According to PW91, NiPtGe₂ (Pmn2₁) (+3% uniaxial strain along [001]) (remark: doubtful: it includes the strain energy of another functional's geometry) has an elastic strain energy of 3.976 meV atom⁻¹.

According to DFT (PBE), Na5LiF6 (C2/m) (-0.5% uniaxial strain along [100]) (remark: doubtful) has a harmonic average of the effective mass of holes over crystal directions of 2.590 m₀.

According to DFT (PBE), YCoO₃ (yttrium cobaltite) (R3c) has a formation energy per atom of -2.3 eV/atom.

At the rev-vdW-DF2 level, Ta₃SiC₄ (P4̄3m) shows a calculated energy band gap of 0.0 eV.

At the PET-OMAD-S (machine-learned potential) level, LaZn3Si2 (P6/mmm) shows a lowest ω_opt(Γ) (< 0 if imaginary) of 67.92 1/cm.

At the DFT (PBEsol) level, ordered Sc₀.₈Al₀.₂N (R3̄m) shows an a-axis length of 3.113 Å, a length of lattice vector c of 37.96 Å, a crystal density of 4.329 g/cc and an avg. NN distance r_NN of 2.188 Å.

At the DFT (PBE) level, NbTa₂Si₆ (C222) (-1% biaxial strain in the (001) plane) shows a mean atomic volume of 14 Å3/atom.

At the PET-OMat-S (machine-learned potential) level, Sn₂ScKO₆ (Pmm2) (+1.5% biaxial strain in the (010) plane, other dimensions held) shows an elastic strain energy of 4.383 meV atom⁻¹ and a mean biaxial stress (tension positive) of 3.197 GPa.

According to SevenNet-l3i5 (machine-learned potential), WVN₂ (P4/mmm) (remark: without LO-TO splitting) has a top zone-centre optical mode of 477 1/cm.

At the DFT (PBE) level, TaScCl₈ (P2) (+2.25% shear strain between [010] and [100]) shows a calculated minimum direct band gap of 2.114 eV.

According to r²SCAN+rVV10, KLaSn2O6 (P4/mmm) has an effective mass of electrons of 0.24 m₀.

According to r²SCAN+D3(BJ)-ATM, NaLiGa2Se4 (C2221) has a calculated energy band gap of 2.5 eV.